r2SCAN meta-GGA run on tetragonal CaCo2Si2N (I4/mmm) finished: states at the Fermi level per eV per atom of its element (Ca 3d) = 0.21, states at the Fermi level per eV per atom of its element (Co 3d) = 0.92, states at the Fermi level per eV per atom of its element (Si 3p) = 0.20, states at the Fermi level per eV per atom of its element (N 2p) = 0.097
r²SCAN+U run on monoclinic BiCu(PO4)2 (P21/m) finished: states at the Fermi level per eV per atom of its element (Bi 6s) = 0.43, states at the Fermi level per eV per atom of its element (Bi 6p) = 0.027, states at the Fermi level per eV per atom of its element (Cu 3d) = 0.023, states at the Fermi level per eV per atom of its element (P 3p) = 0.008, states at the Fermi level per eV per atom of its element (O 2p) = 0.18